Simulation summary

Si dangling bond (backed by one Ge, one O and one Si) with added SH near the interface of HfO2/SiO2 on Si0.5Ge0.5(001) strained to Si, 0.6 Å into Si0.5Ge0.5 from interface 1 (top (001) face of Si0.5Ge0.5, in contact with SiO2) by hybrid DFT (HSE06) (remark: one site in one model; the site was built around H, so may be tight; a lower structure may be missing; not checked against measurements) -> passivation reaction energy (negative if exothermic) exchanging atoms with orthorhombic S8 and H2 molecules (Fermi level at mid-gap of Si0.5Ge0.5) -1.41 eV, passivation reaction energy (negative if exothermic) from H2S, releasing 1/2 H2, Fermi level at mid-gap of Si0.5Ge0.5 -0.98 eV
Si dangling bond with three N back-bonds and added SH near the Si3N4 interface on the polar faces of GaN, interface 2 between GaN (N face, (000-1)) and amorphous Si3N4, 1.0 Å into the Si3N4 by hybrid DFT (HSE06) (remark: one site in one model; the site was built around H, so may be tight; a lower structure may be missing; the passivant also bonds to other atoms; the passivant doesn't stay bonded at the defect; the defect moves or rebonds away from this site; not checked against measurements) -> passivation reaction energy (negative if exothermic) exchanging atoms with orthorhombic S8 and H2 molecules (Fermi level at mid-gap of GaN) -1.30 eV, passivation reaction energy (negative if exothermic) from H2S, releasing 1/2 H2, Fermi level at mid-gap of GaN -0.87 eV